compound, space group, theory, remark, magnetic moment [Bohr magnetons per atom]
VTeSe, #156, r²SCAN, the magnetic order is undecided, 0.4